First-principles data

hexagonal Y3NiGa3Sn2 in P-62m, hexagonal / DFT (r2SCAN) / nearest neighbours (Ni–Ga) 2.65 Å / nearest neighbours (Y–Ni) 2.73 Å / nearest neighbours (Ga–Sn) 2.94 Å
tetragonal VZn2Al in P4/mmm, tetragonal / DFT (r2SCAN) / shear modulus 86.5 GPa / Young's modulus 203 GPa / Poisson ratio 0.17 / density 6.24 g/cm³ / hydrostatic bulk modulus 104 GPa / universal anisotropy index 0.19
Mg3ZrRh4 in R-3m / DFT (r2SCAN) / field gradient Vzz (Zr) 0.39 ×10²¹ V/m² / field gradient's asymmetry (Zr) 0.00 / quadrupole coupling size (Zr) 1.66 MHz / highest NQR line (Zr) 0.499 MHz
tetragonal Ba7ZnBi2O2 in I4/mmm, tetragonal / r2SCAN+rVV10 / electrons per atom (filled shells, Bi 6p) 4.8 / band centre from the Fermi level (filled shells, Bi 6p) -2.13 eV / electrons per atom (filled shells, O 2p) 5.3 / band centre from the Fermi level (filled shells, O 2p) -4.08 eV
orthorhombic Ag3CoF6 in Immm, orthorhombic / r2SCAN+U shifted to the HSE06 gap / refractive index at long wavelengths 1.85 / electronic permittivity 3.43 / refractive index at 589 nm 1.94 / birefringence at long wavelengths 0.031 / birefringence at 589 nm 0.046 / Abbe number 12
triclinic C12H17BO4S in P-1, triclinic / r2SCAN+SOC / valence spin splitting 0.00 meV / valence spin splitting coefficient α 0.00 eV Å / conduction spin splitting 0.00 meV / conduction spin splitting coefficient α 0.00 eV Å
tetragonal SrScHfPt2 in I-4m2, tetragonal / DFT (r2SCAN) / states at the Fermi level 0.96 per eV per atom
monoclinic Cs2MgNp2Se6 in C2/m, monoclinic / r2SCAN+rVV10 / hole mass (along b) 5.6 m_e / hole mass (at 4° from a) 11 m_e / hole mass (at 4° from the normal to the ab plane) 37 m_e
Zr5Al2Te2 in Cmce / DFT (r2SCAN) / colour CIELAB (L*) 74 / colour CIELAB (a*) 0.00 / colour CIELAB (b*) 5 / colour CIELAB (C*) 5
monoclinic Gd2MoO6 / DFT (r2SCAN) / elastic constant (C44) 51.9 GPa / elastic constant (C55) 63.6 GPa / elastic constant (C66) 38.5 GPa / elastic constant (C15) 17.6 GPa / elastic constant (C25) 4.8 GPa / elastic constant (C35) 8.9 GPa
trigonal La4Ag3Au2 in P-3m1, trigonal / DFT (r2SCAN) (remark: metallic, and in good metals electrons carry most of the heat) / bulk over shear modulus 3.44 / longitudinal sound speed 3.03 km/s / transverse sound speed 1.39 km/s / mean sound speed 1.57 km/s / Debye temperature 158 K / minimum lattice thermal conductivity 0.37 W/(m K)
Ca2RhPt3Al4 in P-4m2 / DFT (r2SCAN) / elastic constant (C11) 157 GPa / elastic constant (C12) 89.8 GPa / elastic constant (C13) 99.4 GPa / elastic constant (C33) 159 GPa / elastic constant (C44) 38.7 GPa / elastic constant (C66) 51.8 GPa
monoclinic Fr2La6N2Te7 in C2/m, monoclinic / r2SCAN+rVV10 / volume 37.6 Å³/atom
orthorhombic copper germanium sulfide (Cu2GeS3) in Cmc21, orthorhombic / DFT (r2SCAN) / electrons per atom (filled shells, Cu 3d) 9.7 / band centre from the valence band top (filled shells, Cu 3d) -2.04 eV / electrons per atom (filled shells, Ge 4s) 1.3 / band centre from the valence band top (filled shells, Ge 4s) -10.86 eV / electrons per atom (filled shells, Ge 4p) 2.2 / electrons per atom (filled shells, S 3p) 4.7
orthorhombic BaLaGe2 in Cmcm, orthorhombic / DFT (r2SCAN) / elastic constant (C44) 25.3 GPa / elastic constant (C55) 49.3 GPa / elastic constant (C66) 31.0 GPa
CoNiPt4 in P4/mmm / DFT (r2SCAN) (remark: metallic, and in good metals electrons carry most of the heat) / bulk over shear modulus 2.48 / longitudinal sound speed 4.57 km/s / transverse sound speed 2.34 km/s / mean sound speed 2.62 km/s / Debye temperature 324 K / minimum lattice thermal conductivity 0.89 W/(m K)
rhombohedral Pb4SnTeS4 in R3m, rhombohedral / r2SCAN+rVV10 / energy above hull 28 meV/atom / cohesive energy 3.65 eV/atom / density 7.34 g/cm³ / formation energy with spin-orbit coupling -0.486 eV/atom
CaAg3Al in P63/mmc / DFT (r2SCAN) / colour CIELAB (L*) 87 / colour CIELAB (a*) 0.00 / colour CIELAB (b*) 6 / colour CIELAB (C*) 6
Zr4IrAg in P4/mmm / DFT (r2SCAN) / mean Bader charge (Zr) 0.78 e / mean Bader charge (Ir) -1.95 e / mean Bader charge (Ag) -1.17 e
Ti3Sn in Pm-3n / DFT (r2SCAN) / electrons per atom (filled shells, Ti 3d) 2.9 / band centre from the Fermi level (filled shells, Ti 3d) -1.39 eV / electrons per atom (filled shells, Sn 5s) 1.4 / band centre from the Fermi level (filled shells, Sn 5s) -8.34 eV / electrons per atom (filled shells, Sn 5p) 3.4 / band centre from the Fermi level (filled shells, Sn 5p) -3.08 eV
hexagonal Sr2Ag2BiAs in P-6m2, hexagonal / r2SCAN+rVV10 / electrons per atom (filled shells, As 4s) 1.8 / band centre from the Fermi level (filled shells, As 4s) -11.25 eV / electrons per atom (filled shells, As 4p) 4.6 / band centre from the Fermi level (filled shells, As 4p) -2.86 eV
hexagonal Rh3Sb in P63/mmc, hexagonal / DFT (r2SCAN) / interband ε2 (3 eV) 18 / interband ε2 (5 eV) 7.4
orthorhombic VPtSi in Pnma, orthorhombic / DFT (r2SCAN) / energy above hull 0.0 meV/atom / cohesive energy 5.79 eV/atom / density 10.53 g/cm³ / formation energy with spin-orbit coupling -0.778 eV/atom
CaYPd in C2/m / DFT (r2SCAN) / nearest neighbours (Y–Pd) 2.87 Å / nearest neighbours (Ca–Pd) 2.95 Å
monoclinic MnTeS2 in P2/m, monoclinic / r2SCAN+rVV10 / shear modulus 15.9 GPa / Young's modulus 39.5 GPa / Poisson ratio 0.24 / density 4.39 g/cm³ / hydrostatic bulk modulus 20.0 GPa / universal anisotropy index 5.9
tetragonal VCuZn2 in P4/mmm, tetragonal / DFT (r2SCAN) / calculated band gap 0.00 eV
Sr2SnGeTe5 in Cmc21 / r2SCAN+rVV10 / mean Bader basin volume (Sr) 20.7 Å³ / mean Bader basin volume (Sn) 24.4 Å³ / mean Bader basin volume (Ge) 20.6 Å³ / mean Bader basin volume (Te) 42.5 Å³
monoclinic In3Ga7 in C2/m, monoclinic / DFT (r2SCAN) / reflectance (450 nm) 89 % / reflectance (550 nm) 89 % / reflectance (633 nm) 89 % / reflectance (650 nm) 89 %
monoclinic Na2RhNpSe4 in P2/m, monoclinic / DFT (r2SCAN) / nearest neighbours (Rh–Se) 2.62 Å / nearest neighbours (Np–Se) 2.83 Å / nearest neighbours (Na–Se) 2.89 Å
tetragonal ScMn2Sn2 in I4/mmm, tetragonal / DFT (r2SCAN) / mean Bader charge (Sc) 1.51 e / mean Bader charge (Mn) 0.39 e / mean Bader charge (Sn) -1.15 e
Al2Sn2Se5 in C2/m / r2SCAN+rVV10 / elastic constant (C44) 8.2 GPa / elastic constant (C55) 6.9 GPa / elastic constant (C66) 11.7 GPa / elastic constant (C15) -1.7 GPa / elastic constant (C25) 0.2 GPa / elastic constant (C35) -7.1 GPa
orthorhombic Ag4Ga in Fdd2, orthorhombic / DFT (r2SCAN) / states at the Fermi level per eV per atom of its element (Ag 4d) 0.043 / states at the Fermi level per eV per atom of its element (Ga 4s) 0.083 / states at the Fermi level per eV per atom of its element (Ga 4p) 0.50